Simulation summary

crystal  system  method  remark  (0/-1) charge transition level above the VBM of 4H-SiC [eV]
a C dangling bond (backed by three Si) near the interface of nitrided SiO2 on the polar faces of 4H-SiC  1.0 Å into the 4H-SiC from interface 2, the C face, (000-1), of 4H-SiC against nitrided SiO2  r2SCAN  one site in one model; the same calculation in HSE06 failed its lab check  1.33